Simulation summary

3-fold coordinated fluorine atom in a 3.2 nm HfO$_2$ dielectric (1.3 nm SiO$_2$ underlayer, +0.2 V dipole); VASP (PBEsol, Makov-Payne); binding energy 0.000 eV; log₁₀(ΔV$_{th}$/mV) -0.869; log₁₀ of the gate dielectric leakage in A/cm² -4.01; log10 RTS noise [µV] 2.29